First-principles data

Zn diffusion along the coincidence-site-lattice interface between Cu(111) and O-terminated α-quartz SiO2(0001), domain-matched at 4:1 surface unit cells, 0° twist, SiO2 carrying strains of 2.8% and 2.8% by DFT (r2SCAN) (remark: this method missed its lab check; an idealized interface; may depend on the cell's width) → activation energy for migration of the Zn interstitial or interstitialcy along [-101] 0.78 eV, activation energy for migration of the Zn interstitial or interstitialcy along [1-21] 0.78 eV
Zn diffusion along the coincidence interface of Cu(111) with β-Si3N4(0001), matched at 9:1 surface cells, rotated by 0°, Si3N4 strained by -0.3% and -0.3% by DFT (r2SCAN) (remark: this method missed its lab check; an idealized interface; may depend on the cell's width) → activation energy for migration of the Zn interstitial or interstitialcy along [-101] 1.85 eV, activation energy for migration of the Zn interstitial or interstitialcy along [1-21] 1.85 eV